Computed values

Compound  Space group  Functional  Adsorption energy of H by a learned potential, on a structure that it relaxed and DFT didn't [eV]  Adsorption energy of S by a learned potential, on a structure that it relaxed and DFT didn't [eV]  Adsorption energy of H less that of S by a learned potential, on a structure that it relaxed and DFT didn't [eV]
ZrCu2P2(10-11) surface  P-3m1  learned potential, on a structure that it relaxed and DFT didn't  0.71  -0.44  1.15